Simulation summary

monoclinic Mg$_{2}$Ni$_{7}$ [C2/m] | r²SCAN | principal component of the electric field gradient at the magnesium site 1.01 ×10²¹ V/m² | asymmetry parameter of the electric field gradient at Mg 0.13 | magnitude of e²qQ/h at the Mg site 4.85 MHz | highest pure quadrupole resonance frequency of magnesium 1.45 MHz